Relaxed structures from a DFT study of the Al vacancy at the As core of the 30° Shockley partial in AlAs (F-43m)

They can include metastable forms and reference structures, such as a clean host or a free molecule. Learned potentials proposed many of the starting structures, and made any amorphous part.

The defect in the dipole's cell (Al287As288, charge -1), relaxed in r2SCAN:
575
Lattice="21.4726 -19.6914 0.9582 20.3661 19.6914 -0.876 0 0 16.0645" pbc="T T T"
As 12.515 9.429 -0.373
Al 28.766 10.226 -0.316
As 17.206 6.139 -0.202
As 24.18 6.124 -0.173
Al 19.532 6.948 -0.17
Al 26.494 6.936 -0.229
As 19.512 9.407 -0.182
As 26.461 9.391 -0.232
Al 14.852 10.236 -0.249
Al 21.834 10.219 -0.177
As 14.886 12.7 -0.222
Al 24.161 13.487 -0.167
As 21.932 2.852 -0.091
Al 17.259 3.682 -0.135
Al 24.247 3.668 -0.117
As 21.843 12.678 -0.137
Al 17.221 13.515 -0.144
As 24.2 15.948 -0.084
As 17.298 15.974 -0.052
Al 22.046 0.396 0.027
Al 19.637 16.807 -0.025
Al 15.141 0.422 0.057
Al 26.902 -2.86 0.224
As 12.855 -0.438 0.152
Al 12.969 -2.907 0.262
As 29.343 -6.941 0.385
As 10.739 -3.884 0.432
As 31.698 -3.588 0.373
Al 10.726 -6.302 0.452
Al 31.674 -6.073 0.477
As 8.39 -7.026 0.589
Al 6.167 -2.993 0.67
Al 34.057 -2.814 0.833
As 6.512 -0.546 0.782
As 41.326 -0.424 1.093
Al 4.192 0.442 1.145
Al 39.019 0.414 1.143
As 34.228 -0.372 1.234
As 4.341 2.887 1.258
As 9.184 -0.624 1.395
Al 6.733 3.622 1.439
As 6.685 6.117 1.397
Al 34.555 3.748 1.48
As 34.591 6.198 1.512
As 32.246 3.017 1.637
Al 9.005 6.954 1.57
Al 11.35 10.281 1.613
As 11.365 2.884 1.691
As 13.693 6.143 1.712
Al 29.954 7 1.657
As 29.936 9.445 1.674
Al 13.714 3.678 1.789
Al 27.72 3.676 1.83
As 20.697 6.127 1.846
As 27.661 6.136 1.772
Al 23.016 6.938 1.836
Al 16.025 6.953 1.792
As 16.021 9.416 1.771
As 22.986 9.393 1.828
Al 18.35 10.229 1.825
Al 25.301 10.202 1.787
As 25.289 12.651 1.826
As 30.082 -0.425 1.919
As 18.436 2.86 1.893
As 25.414 2.855 1.895
Al 20.758 3.67 1.905
As 18.373 12.69 1.864
Al 20.698 13.51 1.883
As 23.24 -0.423 2.036
Al 18.567 0.407 2.047
Al 25.55 0.399 2.004
Al 11.491 0.466 2.003
As 20.767 15.97 1.972
Al 23.094 16.804 1.963
As 16.254 -0.413 2.09
As 18.79 -16.815 2.217
Al 21.114 -15.996 2.189
Al 21.135 -6.15 2.249
As 21.068 -3.692 2.175
Al 16.405 -2.87 2.196
Al 23.386 -2.877 2.182
As 21.162 -13.531 2.257
Al 16.534 -12.691 2.31
Al 23.491 -12.72 2.278
As 23.5 -10.253 2.29
As 16.531 -10.234 2.328
Al 18.847 -9.422 2.286
Al 25.828 -9.431 2.334
As 18.816 -6.963 2.262
As 25.812 -6.968 2.298
Al 14.163 -6.157 2.336
As 14.105 -3.696 2.285
As 28.096 -3.683 2.272
Al 9.437 -2.99 2.311
Al 30.423 -2.826 2.31
Al 32.221 0.664 2.304
Al 28.14 -6.141 2.369
As 30.501 -10.257 2.471
Al 11.888 -9.45 2.457
As 11.866 -7 2.48
As 32.846 -6.931 2.516
Al 7.224 -6.221 2.616
Al 35.192 -6.149 2.733
As 7.186 -3.786 2.713
As 35.253 -3.689 2.822
Al 37.611 -2.88 2.919
As 2.926 -0.432 3.034
Al 0.625 0.419 3.047
As 37.843 -0.426 3.123
Al 35.538 0.375 3.222
As 7.869 2.658 3.38
As 35.681 2.858 3.446
Al 33.435 6.994 3.538
Al 10.061 3.66 3.635
As 10.2 6.138 3.604
As 12.524 9.446 3.645
Al 31.147 3.818 3.677
As 31.105 6.251 3.661
Al 12.513 6.972 3.701
Al 28.776 10.236 3.698
As 14.908 2.863 3.831
As 28.888 2.857 3.827
As 17.199 6.13 3.815
As 24.186 6.128 3.841
Al 19.526 6.943 3.848
Al 26.499 6.949 3.785
As 19.51 9.403 3.835
As 26.468 9.403 3.784
Al 14.854 10.25 3.768
Al 21.832 10.22 3.841
As 14.879 12.714 3.796
As 21.935 2.854 3.92
Al 17.245 3.67 3.881
Al 24.247 3.671 3.896
As 21.845 12.679 3.88
Al 17.213 13.52 3.874
Al 24.161 13.507 3.851
As 24.219 15.961 3.943
As 19.767 -0.42 4.044
As 26.683 -0.42 4.045
Al 14.975 0.412 4.032
Al 22.071 0.399 4.031
Al 28.99 0.38 3.964
As 17.275 15.979 3.97
Al 19.61 16.81 3.989
As 12.594 -0.409 4.103
As 22.267 -16.812 4.189
Al 17.621 -15.996 4.236
Al 24.615 -16.011 4.231
As 17.586 -3.694 4.198
As 24.569 -3.695 4.212
Al 19.894 -2.875 4.171
Al 26.893 -2.867 4.248
As 17.679 -13.529 4.302
As 24.656 -13.537 4.283
Al 19.998 -12.71 4.269
Al 26.992 -12.713 4.345
As 20.006 -10.246 4.291
Al 15.373 -9.426 4.345
Al 22.329 -9.431 4.292
As 15.343 -6.971 4.326
As 22.305 -6.969 4.266
Al 17.652 -6.15 4.269
Al 24.63 -6.153 4.292
Al 12.889 -2.861 4.257
As 13.068 -10.254 4.431
As 27.004 -10.24 4.353
As 29.348 -6.934 4.401
As 10.577 -3.626 4.423
As 31.712 -3.578 4.385
Al 29.335 -9.412 4.456
Al 10.661 -6.123 4.458
Al 31.679 -6.067 4.491
As 8.385 -7.008 4.604
As 6.479 -0.353 4.672
Al 6.132 -2.764 4.767
Al 34.095 -2.844 4.835
Al 32.289 0.663 4.894
Al 4.2 0.374 5.035
As 41.251 -0.418 5.101
Al 38.951 0.415 5.172
Al 6.696 3.692 5.236
As 34.434 -0.436 5.266
As 4.32 2.862 5.26
As 6.67 6.165 5.409
Al 34.578 3.751 5.478
As 34.6 6.199 5.526
Al 9.002 6.965 5.569
Al 11.349 10.285 5.629
As 11.375 2.821 5.694
As 32.288 2.995 5.655
As 13.691 6.133 5.732
Al 29.951 7.007 5.687
As 29.936 9.45 5.692
Al 13.705 3.665 5.814
Al 27.712 3.68 5.819
As 27.658 6.14 5.785
Al 16.022 6.949 5.81
Al 23.019 6.939 5.849
As 16.019 9.412 5.785
As 22.989 9.395 5.843
Al 18.347 10.226 5.84
Al 25.304 10.207 5.802
As 25.292 12.658 5.842
As 18.444 2.86 5.901
As 25.407 2.856 5.908
Al 20.764 3.671 5.917
As 20.701 6.128 5.86
As 18.368 12.686 5.877
Al 20.691 13.509 5.893
As 16.262 -0.415 6.01
As 30.275 -0.36 5.962
Al 18.573 0.405 6.016
Al 25.518 0.399 6.034
As 20.745 15.968 5.982
Al 23.061 16.816 5.952
As 23.217 -0.425 6.061
As 18.766 -16.813 6.232
Al 21.091 -15.989 6.198
As 14.101 -3.701 6.239
As 21.064 -3.693 6.194
Al 16.401 -2.869 6.183
Al 23.382 -2.878 6.2
Al 11.584 0.413 6.233
As 21.155 -13.525 6.271
Al 16.541 -12.688 6.324
Al 23.484 -12.707 6.282
As 16.534 -10.232 6.346
As 23.499 -10.241 6.304
Al 18.849 -9.421 6.303
Al 25.829 -9.422 6.349
As 18.816 -6.963 6.281
As 25.82 -6.956 6.315
Al 14.166 -6.16 6.327
Al 21.133 -6.15 6.266
As 28.122 -3.66 6.286
Al 30.454 -2.79 6.323
Al 11.889 -9.45 6.433
As 11.866 -7 6.409
Al 28.151 -6.125 6.385
As 30.5 -10.248 6.492
As 32.843 -6.927 6.535
Al 7.226 -6.209 6.63
Al 9.506 -2.988 6.587
As 7.213 -3.77 6.705
Al 35.186 -6.147 6.76
As 35.238 -3.686 6.865
Al 37.592 -2.872 6.947
Al 7.276 0.415 6.857
As 2.858 -0.414 6.963
Al 0.581 0.425 7.03
As 9.482 -0.588 7.223
As 37.789 -0.413 7.182
Al 35.486 0.436 7.31
As 7.769 2.84 7.321
As 35.677 2.896 7.476
Al 33.432 6.998 7.549
Al 10.136 3.604 7.632
As 10.167 6.094 7.612
Al 31.128 3.75 7.669
As 31.117 6.2 7.666
Al 12.496 6.949 7.712
As 12.512 9.428 7.66
Al 28.768 10.228 7.712
As 14.954 2.867 7.84
As 28.855 2.881 7.833
As 17.213 6.144 7.83
Al 26.496 6.938 7.802
As 26.464 9.393 7.799
Al 14.848 10.235 7.783
As 14.879 12.699 7.811
Al 29.024 0.432 7.917
As 21.934 2.852 7.938
Al 17.271 3.688 7.893
Al 24.248 3.669 7.914
As 24.181 6.125 7.859
Al 19.536 6.951 7.862
As 19.513 9.409 7.851
Al 21.833 10.222 7.855
As 21.836 12.679 7.894
Al 17.213 13.513 7.887
Al 24.15 13.499 7.86
As 24.172 15.954 7.942
As 26.718 -0.41 8.034
Al 15.204 0.422 8.046
As 17.279 15.973 7.981
Al 19.611 16.81 8.005
As 12.96 -0.452 8.103
As 19.729 -0.416 8.059
Al 22.044 0.396 8.052
As 22.246 -16.805 8.196
Al 24.591 -15.988 8.193
As 17.568 -3.687 8.206
As 24.575 -3.688 8.226
Al 19.881 -2.871 8.185
Al 17.622 -15.986 8.26
As 17.68 -13.522 8.322
As 24.64 -13.522 8.293
Al 19.997 -12.704 8.286
As 20.008 -10.241 8.309
Al 22.33 -9.426 8.309
As 15.329 -6.965 8.337
As 22.308 -6.964 8.282
Al 17.642 -6.146 8.283
Al 24.633 -6.147 8.308
Al 12.992 -2.913 8.277
Al 26.902 -2.859 8.257
Al 26.974 -12.704 8.355
As 13.051 -10.238 8.439
As 26.998 -10.234 8.374
Al 15.364 -9.424 8.359
As 29.343 -6.934 8.421
As 10.763 -3.896 8.444
As 31.7 -3.585 8.409
Al 29.331 -9.411 8.474
Al 10.735 -6.306 8.469
Al 31.675 -6.069 8.511
As 8.397 -7.023 8.608
Al 6.102 -2.89 8.726
Al 34.061 -2.812 8.868
As 6.147 -0.422 8.862
Al 3.913 0.437 9.022
As 41.28 -0.419 9.123
Al 38.989 0.415 9.18
As 34.242 -0.371 9.275
As 4.243 2.885 9.265
Al 6.607 3.684 9.308
As 6.656 6.151 9.421
Al 34.557 3.748 9.513
As 34.591 6.199 9.544
Al 8.999 6.942 9.587
Al 11.346 10.276 9.645
As 11.433 2.828 9.691
As 32.248 3.015 9.671
As 13.702 6.145 9.741
Al 29.957 6.993 9.685
As 29.941 9.436 9.696
As 9.585 -0.615 9.752
Al 13.752 3.684 9.813
As 27.661 6.134 9.803
Al 16.032 6.958 9.824
As 16.022 9.419 9.803
Al 25.307 10.21 9.815
As 25.3 12.665 9.847
As 18.448 2.863 9.922
As 25.412 2.855 9.927
Al 20.766 3.675 9.936
Al 27.72 3.674 9.862
As 20.703 6.131 9.878
Al 23.021 6.943 9.867
As 22.991 9.4 9.858
Al 18.35 10.23 9.857
As 18.368 12.69 9.896
Al 20.691 13.509 9.912
As 30.087 -0.423 9.953
Al 11.769 0.409 10.041
Al 25.544 0.399 10.036
As 20.745 15.969 10.003
Al 23.064 16.803 9.976
As 16.29 -0.413 10.107
As 23.231 -0.422 10.068
Al 18.59 0.409 10.073
As 18.771 -16.812 10.249
Al 21.089 -15.983 10.212
As 21.062 -3.69 10.206
Al 16.425 -2.87 10.221
Al 23.382 -2.876 10.213
As 21.151 -13.522 10.29
Al 16.535 -12.69 10.343
Al 23.477 -12.706 10.3
As 23.494 -10.242 10.324
Al 18.846 -9.421 10.319
As 18.813 -6.961 10.294
As 25.809 -6.961 10.334
Al 21.132 -6.149 10.282
As 14.131 -3.709 10.3
As 28.096 -3.68 10.307
Al 30.423 -2.825 10.344
Al 32.228 0.663 10.341
As 16.53 -10.231 10.36
Al 25.821 -9.422 10.369
Al 14.178 -6.168 10.36
Al 28.139 -6.137 10.404
Al 9.556 -3.019 10.373
As 30.497 -10.266 10.505
Al 11.897 -9.468 10.478
As 11.885 -7.025 10.488
As 32.844 -6.935 10.551
Al 7.241 -6.216 10.628
As 7.254 -3.768 10.676
Al 7.501 0.427 10.72
Al 35.19 -6.151 10.768
As 35.253 -3.69 10.859
Al 37.611 -2.879 10.96
As 2.839 -0.426 11.044
Al 0.561 0.422 11.088
As 37.857 -0.426 11.183
Al 35.548 0.375 11.271
As 7.822 2.827 11.313
As 35.681 2.86 11.484
Al 10.186 3.597 11.636
As 10.181 6.085 11.625
Al 33.436 6.993 11.573
Al 31.148 3.818 11.71
As 31.105 6.251 11.694
Al 12.507 6.948 11.727
As 12.515 9.427 11.676
Al 28.781 10.219 11.719
As 17.207 6.136 11.846
Al 26.499 6.946 11.815
As 26.469 9.401 11.812
Al 14.849 10.241 11.8
As 14.878 12.708 11.83
As 14.936 2.862 11.861
As 28.888 2.857 11.859
Al 17.265 3.677 11.913
Al 24.246 3.67 11.929
As 24.186 6.128 11.873
Al 19.533 6.948 11.879
As 19.514 9.408 11.866
Al 21.836 10.223 11.871
As 21.849 12.684 11.907
Al 17.213 13.518 11.909
Al 24.168 13.5 11.873
As 24.223 15.963 11.948
Al 28.989 0.381 11.996
As 21.935 2.854 11.954
As 17.282 15.979 12.009
Al 19.62 16.811 12.031
As 19.761 -0.418 12.089
As 26.68 -0.419 12.077
Al 15.078 0.412 12.085
Al 22.067 0.399 12.069
As 22.235 -16.808 12.217
Al 24.569 -15.981 12.232
As 17.587 -3.69 12.236
As 24.565 -3.693 12.246
Al 19.895 -2.873 12.208
As 12.757 -0.437 12.161
Al 17.621 -15.995 12.276
As 17.678 -13.528 12.34
As 24.635 -13.52 12.315
Al 19.996 -12.709 12.309
As 20.003 -10.245 12.328
Al 22.326 -9.43 12.33
As 22.301 -6.968 12.301
Al 24.627 -6.152 12.328
Al 17.652 -6.148 12.305
Al 12.957 -2.891 12.295
Al 26.89 -2.865 12.281
Al 26.97 -12.707 12.377
As 26.999 -10.237 12.388
Al 15.373 -9.425 12.381
As 15.342 -6.969 12.364
As 29.346 -6.937 12.434
As 10.664 -3.714 12.444
As 31.712 -3.58 12.419
As 13.067 -10.255 12.467
Al 29.333 -9.415 12.489
Al 10.697 -6.189 12.479
Al 31.678 -6.069 12.524
As 8.401 -7.027 12.612
Al 6.176 -2.912 12.724
As 6.41 -0.443 12.762
Al 34.095 -2.845 12.871
Al 32.291 0.663 12.93
Al 4.11 0.418 12.995
As 41.297 -0.42 13.193
Al 38.98 0.411 13.238
As 34.435 -0.437 13.306
As 4.286 2.873 13.264
Al 6.636 3.678 13.333
As 6.671 6.146 13.425
Al 34.579 3.753 13.515
As 34.598 6.202 13.564
Al 9.008 6.946 13.6
As 11.395 2.803 13.732
As 32.288 2.996 13.69
Al 29.95 7.008 13.719
As 29.934 9.45 13.725
Al 11.348 10.277 13.66
Al 13.728 3.665 13.837
As 13.692 6.132 13.762
As 27.657 6.14 13.817
Al 16.026 6.951 13.839
As 16.022 9.414 13.817
Al 25.302 10.197 13.832
As 18.443 2.86 13.941
As 25.406 2.856 13.941
Al 27.711 3.68 13.852
As 20.7 6.127 13.893
Al 23.018 6.936 13.882
As 22.986 9.392 13.874
Al 18.352 10.23 13.872
As 25.291 12.648 13.868
As 18.38 12.692 13.909
Al 20.707 13.515 13.926
As 30.275 -0.361 13.994
Al 20.763 3.67 13.953
As 20.784 15.98 14.014
Al 23.117 16.813 13.989
As 16.264 -0.414 14.102
As 23.215 -0.425 14.098
Al 18.577 0.406 14.077
Al 25.517 0.399 14.067
Al 21.099 -15.994 14.245
As 21.062 -3.692 14.232
Al 16.413 -2.871 14.234
Al 23.38 -2.877 14.235
Al 11.673 0.392 14.217
As 18.774 -16.815 14.272
As 21.156 -13.53 14.312
Al 23.483 -12.712 14.331
As 23.499 -10.246 14.343
Al 18.847 -9.42 14.34
As 18.813 -6.961 14.318
As 25.819 -6.96 14.349
Al 21.131 -6.15 14.303
As 14.115 -3.703 14.306
As 28.12 -3.662 14.317
Al 16.539 -12.687 14.361
As 16.532 -10.23 14.384
Al 25.828 -9.427 14.389
Al 14.171 -6.164 14.373
Al 28.149 -6.127 14.417
Al 30.452 -2.79 14.355
As 30.499 -10.265 14.517
Al 11.891 -9.458 14.475
As 11.872 -7.01 14.463
Al 9.546 -3.092 14.547
As 32.842 -6.934 14.567
Al 7.24 -6.27 14.644
As 7.246 -3.838 14.694
Al 35.187 -6.15 14.794
Al 7.432 0.447 14.818
As 35.241 -3.689 14.898
Al 37.598 -2.874 14.984
As 9.56 -0.681 14.978
As 3.075 -0.422 15.081
Al 0.707 0.408 15.113
As 37.795 -0.417 15.226
Al 35.49 0.437 15.347
As 7.785 2.845 15.361
As 35.681 2.896 15.511
As 10.17 6.104 15.644
Al 33.428 7.002 15.587
Al 10.15 3.62 15.663
Al 31.125 3.754 15.702
As 31.114 6.205 15.701
Al 12.5 6.951 15.745
Al 29.024 0.432 15.947
As 14.932 2.866 15.883
As 28.854 2.882 15.865
As 19.732 -0.417 16.109
As 26.719 -0.411 16.065
As 22.284 -16.818 16.235
Al 19.882 -2.873 16.225
Al 17.629 -15.989 16.298
Al 24.626 -16.01 16.267
As 24.657 -13.542 16.333
Al 19.999 -12.708 16.326
As 20.009 -10.244 16.343
Al 22.331 -9.43 16.346
As 22.309 -6.968 16.316
Al 17.641 -6.147 16.323
Al 24.633 -6.149 16.341
As 17.57 -3.687 16.255
As 24.576 -3.69 16.259
As 17.681 -13.524 16.356
Al 26.995 -12.734 16.408
As 27.005 -10.256 16.405
Al 15.361 -9.422 16.398
As 15.327 -6.963 16.384
As 13.047 -10.233 16.485
Al 29.333 -9.419 16.504
